Computed values

Cs₂FeAlO₄ (F4̄3m, No. 216) / r2SCAN+U / maximum local magnetic moment: 3.78 μ_B / μ_0M_s: 0.00 T / min(E_non-FM) − E_FM: -11 meV per magnetic atom
BaPbFe4O8 (P312) / r2SCAN+U / maximum local magnetic moment: 3.64 μ_B / μ_0M_s: 0.00 T / min(E_non-FM) − E_FM: -362 meV per magnetic atom
TcMn₂P₂ (P4₂/nmc, No. 137) / DFT-r2SCAN / maximum local magnetic moment: 2.76 μ_B / μ_0M_s: 0.94 T / spin polarization ratio at the Fermi energy (absolute value): 33 % / min(E_non-FM) − E_FM: 10 meV per magnetic atom
Fe₂(AsO₄)(PO₄) (C2, No. 5) / r2SCAN+U / maximum local magnetic moment: 3.84 μ_B / μ_0M_s: 0.00 T / min(E_non-FM) − E_FM: -12.4 meV per magnetic atom
CoCr5O9 (P-1) / r2SCAN+U / maximum local magnetic moment: 2.39 μ_B / μ_0M_s: 0.00 T / min(E_non-FM) − E_FM: -39 meV per magnetic atom
Sr₄HfRu₃O₁₂ (P2₁/c, No. 14) / DFT-r2SCAN / maximum local magnetic moment: 1.13 μ_B / μ_0M_s: 0.28 T / min(E_non-FM) − E_FM: 48 meV per magnetic atom
CdTcI₂Cl₄ (P1̄, No. 2) / r2SCAN+rVV10 / maximum local magnetic moment: 1.92 μ_B / μ_0M_s: 0.00 T / min(E_non-FM) − E_FM: -28.8 meV per magnetic atom
Li₂CoO₃ (C2/m, No. 12) / r2SCAN+U / maximum local magnetic moment: 3.22 μ_B / μ_0M_s: 1.14 T
UNBr (P4/nmm, No. 129) / HSE06+D3 / maximum local magnetic moment: 1.68 μ_B / μ_0M_s: 0.42 T / min(E_non-FM) − E_FM: 1 meV per magnetic atom
RbNiMn₂O₆ (Cm, No. 8) / DFT-r2SCAN / maximum local magnetic moment: 2.47 μ_B / μ_0M_s: 0.00 T / min(E_non-FM) − E_FM: -16.8 meV per magnetic atom
Gd₄Mg₂Cu₃ (Cmmm, No. 65) / DFT-r2SCAN / maximum local magnetic moment: 7.20 μ_B / μ_0M_s: 0.00 T / spin polarization ratio at the Fermi energy (absolute value): 9 % / min(E_non-FM) − E_FM: -5 meV per magnetic atom
NaCrBr₃ (Pnma, No. 62) / r2SCAN+rVV10 / maximum local magnetic moment: 3.57 μ_B / μ_0M_s: 0.37 T / min(E_non-FM) − E_FM: 17 meV per magnetic atom
LiNiTiO₄ (Imma, No. 74) / r2SCAN+U / maximum local magnetic moment: 0.99 μ_B / μ_0M_s: 0.16 T / min(E_non-FM) − E_FM: 4.9 meV per magnetic atom
MnUF6 (R-3) / r2SCAN+rVV10 / maximum local magnetic moment: 4.20 μ_B / μ_0M_s: 0.67 T / min(E_non-FM) − E_FM: 5 meV per magnetic atom
RbV₃O₆ (P2₁/c, No. 14) / r2SCAN+U (remark: the magnetic order is undecided) / maximum local magnetic moment: 1.40 μ_B / μ_0M_s: 0.31 T / min(E_non-FM) − E_FM: 0.0 meV per magnetic atom
KBiCrOsO₆ (R3, No. 146) / r2SCAN+U / maximum local magnetic moment: 2.31 μ_B / μ_0M_s: 0.00 T / min(E_non-FM) − E_FM: -135 meV per magnetic atom